Calculated properties

formula  system  method  remark  result
amorphous indium gallium zinc oxide with an atomic ratio of In:Ga:Zn = 1:3:2  Ga atom (bonded to 4 O at 1.83 to 1.88 Å), non-defective cell, melt-quench realization 2  LAK on r2SCAN geometries  such values missed their lab check; a learned potential made the glass  ⁷¹Ga quadrupole coupling C_Q (eQV_zz/h) -13.1 MHz
amorphous InGaZnO4  Ga atom (bonded to 4 O; 3.57 Å from the defect) at interstitial H (charge -1; as a hydroxyl; nearest metals In at 2.6 Å, Zn at 2.6 Å, Ga at 2.7 Å, Ga at 2.8 Å and In at 3.0 Å)  LAK on r2SCAN geometries  such values missed their lab check; a learned potential made the glass; metals trap two of the electrons, and in HSE06 such forms are almost never as stable as charge +1; includes a lasting rearrangement of the glass  ⁷¹Ga quadrupole coupling C_Q (eQV_zz/h) -13.4 MHz
amorphous In-Ga-Zn oxide (In:Ga:Zn = 2:2:1)  Ga atom (bonded to 4 O at 1.84 to 1.89 Å) (the higher in coupling of 2 such), defect-free, quenched sample 4  r2SCAN with semicore states  such values missed their lab check; a learned potential made the glass  ⁷¹Ga quadrupole coupling C_Q (eQV_zz/h) 13.1 MHz
Ga2O3 (amorphous)  Ga atom (bonded to 4 O; to 5 O without the defect; 3.53 Å from the defect) at an O vacancy holding one H (charge -1; as H on metal; the missing O was bonded to 3 Ga; nearest metals Ga at 1.5 Å, Ga at 1.7 Å, Ga at 2.2 Å, Ga at 2.9 Å and Ga at 3.4 Å)  HSE06 on r2SCAN geometries  such values missed their lab check; a learned potential made the glass; metals trap two of the electrons, and in HSE06 such forms are almost never as stable as charge +1; includes a lasting rearrangement of the glass  ⁷¹Ga quadrupole coupling C_Q (eQV_zz/h) -11.5 MHz
amorphous indium gallium zinc oxide with an atomic ratio of In:Ga:Zn = 4:2:3  Ga atom (bonded to 5 O; 3.41 Å from the defect) at interstitial H (charge -1; as a hydroxyl; nearest metals Zn at 2.7 Å, Ga at 2.7 Å, Zn at 2.7 Å, In at 2.8 Å and In at 3.0 Å)  HSE06 on r2SCAN geometries  such values missed their lab check; a learned potential made the glass; metals trap two of the electrons, and in HSE06 such forms are almost never as stable as charge +1; includes a lasting rearrangement of the glass  ⁷¹Ga quadrupole coupling C_Q (eQV_zz/h) 20.5 MHz
amorphous indium gallium zinc oxide with an atomic ratio of In:Ga:Zn = 2:3:1  Ga atom (bonded to 4 O; 3.38 Å from the defect) at an O vacancy holding two H (charge 0; as two H on metals; the missing O was bonded to 1 In and 2 Ga; nearest metals Ga at 1.8 Å, In at 2.1 Å, Ga at 2.5 Å, Zn at 3.3 Å and Ga at 3.4 Å)  r²SCAN  such values missed their lab check; a learned potential made the glass; the sign means little, as η is near 1  ⁷¹Ga quadrupole coupling C_Q (eQV_zz/h) 10.6 MHz; quadrupole asymmetry parameter η 0.91
amorphous In-Ga-Zn oxide (In:Ga:Zn = 1:3:6)  Ga atom (bonded to 4 O; 3.03 Å from the defect) at interstitial H (charge -1; as H on metal; nearest metals Ga at 1.6 Å, In at 2.4 Å, Zn at 2.9 Å, Ga at 2.9 Å and Ga at 3.0 Å)  r²SCAN  such values missed their lab check; a learned potential made the glass; usually not the lowest form at this charge  ⁷¹Ga quadrupole coupling C_Q (eQV_zz/h) -28.0 MHz; quadrupole asymmetry parameter η 0.63
amorphous In-Ga-Zn oxide (In:Ga:Zn = 1:4:1)  Ga atom (bonded to 4 O; 3.24 Å from the defect) at interstitial H (charge -1; as H on metal; nearest metals Ga at 1.6 Å, Ga at 1.7 Å, Ga at 2.9 Å, Ga at 3.1 Å and Ga at 3.2 Å)  LAK on r2SCAN geometries  such values missed their lab check; a learned potential made the glass; usually not the lowest form at this charge  ⁷¹Ga quadrupole coupling C_Q (eQV_zz/h) 19.4 MHz